Computed values

## Gd2TiO5 [Pnma]
DFT-r2SCAN results
bulk modulus: 142 GPa

## Zr2NbGe2 [P4/mbm]
DFT-r2SCAN results
bulk modulus: 150 GPa